crystal; symmetry; functional; formation energy referenced to the P-421m phases of Ba2MgSi2O7 and Sr2MgSi2O7 [meV atom⁻¹]
BaSr3Mg2Si4O14; Cm; r2SCAN meta-GGA; 1.124